Calculated properties

a photovoltaic cell's simulation (drift-diffusion, with HSE06's gap and AMSET on r2SCAN's bands) predicts that trigonal Ca2MgZnAs2Cl2 (space group P3m1, No. 156) (light: 450, lifetime: 1, gap: HSE06, bands: semilocal) has a cell efficiency under the laser at 450 nm of 51.4 %, an open-circuit voltage under the laser at 450 nm of 1.65 V, a short-circuit current per watt under the laser at 450 nm of 358 mA/W and a fill factor under the laser at 450 nm of 87 %.
a photovoltaic cell's simulation (drift-diffusion, with G0W0's gap and AMSET on r2SCAN's bands) gives rhombohedral Cs8Pb7ZnO12 (space group R3, No. 146) (light: 450, lifetime: 1, gap: G0W0, bands: semilocal) a cell efficiency under the laser at 450 nm of 0.00 %.
a photovoltaic cell's simulation (drift-diffusion, with HSE06's gap and AMSET on r2SCAN's bands) predicts that tetragonal LiAgAl2Te4 (space group I-4, No. 82) (light: 450, lifetime: 1, gap: HSE06, bands: semilocal) has a cell efficiency under the laser at 450 nm of 62.2 %, an open-circuit voltage under the laser at 450 nm of 2.11 V, a short-circuit current per watt under the laser at 450 nm of 340 mA/W and a fill factor under the laser at 450 nm of 87 %.
a photovoltaic cell's simulation (drift-diffusion, with HSE06's gap and AMSET on r2SCAN's bands) gives LiInSe2 (space group R-3m) a cell efficiency under the laser at 450 nm of 29.5 %, a fill factor under the laser at 450 nm of 80 %, a short-circuit current per watt under the laser at 450 nm of 348 mA/W and an open-circuit voltage under the laser at 450 nm of 1.06 V.
a photovoltaic cell's simulation (drift-diffusion, with HSE06's gap and AMSET on r2SCAN's bands) gives MgGeP2 (space group I-42d) (light: 450, lifetime: 1, gap: HSE06, bands: semilocal) a cell efficiency under the laser at 450 nm of 43.8 %, an open-circuit voltage under the laser at 450 nm of 1.56 V, a short-circuit current per watt under the laser at 450 nm of 345 mA/W and a fill factor under the laser at 450 nm of 81 %.
a photovoltaic cell's simulation (drift-diffusion, with HSE06's gap and AMSET on r2SCAN's bands) predicts that cubic InGa7As8 (space group F-43m, No. 216) has a cell efficiency under the laser at 450 nm of 17.4 %, a fill factor under the laser at 450 nm of 77 %, a short-circuit current per watt under the laser at 450 nm of 363 mA/W and an open-circuit voltage under the laser at 450 nm of 0.62 V.
a photovoltaic cell's simulation (drift-diffusion, with HSE06's gap and AMSET on r2SCAN's bands) gives Mg5Sn3Ge2P10 (space group I-4) (light: 450, lifetime: 1, gap: HSE06, bands: semilocal) a cell efficiency under the laser at 450 nm of 56.2 %, an open-circuit voltage under the laser at 450 nm of 1.77 V, a short-circuit current per watt under the laser at 450 nm of 360 mA/W and a fill factor under the laser at 450 nm of 88 %.